Simulation summary

- Ag2Cu5Al5 intermetallic (space group P3m1), Ga_Al (site 4 of 5), 20% Ga-doped: HSE06 DOS within ~0.4 eV of E_F 0.264 states/eV per atom
- LaBi3 intermetallic (space group I4/mmm), (100) slab, film 7.1 angstroms in thickness: LDA (remark: doubtful: it includes the strain energy of another functional's geometry) surface formation energy 0.8 J m⁻²
- Ag3Cu (space group P4/nmm): HSE06 DOS within ~0.2 eV of E_F 0.225 states/eV per atom
- PdAu3 intermetallic (space group Pmm2), Pd_Au× (site 2 of 3), supercell size: 32 atoms, chemical potential limit: Au-rich: GGA-PBEsol formation enthalpy 0.1 eV
- Au3Cu (space group Pm-3m), Ge substituting for Cu, 1 in 8: r²SCAN a 4.026 angstrom, average distance from the dopant site to its 12 nearest neighbors 2.888 angstrom, relative change in volume per atom 1.069 %
- Ba4SbTe2Cl (space group I4/mmm), S_Cl, sublattice concentration 1/5: MS0 theoretical largest gap near E_F 1.065 eV, theoretical electronic gap between occupied and empty levels 0.000 eV
- AuAgCuIn intermetallic (space group P3m1), Cu_Ag×, 36-atom supercell: BEEF-vdW DOS within ~0.4 eV of E_F 0.283 states/eV per atom
- Y2Co2Ga intermetallic (space group P4/mbm), Co_i×, 30-atom supercell: r²SCAN (remark: doubtful: the result may have an error that comes from the set-up or the analysis) largest atomic shift in the host crystal 1.901 angstrom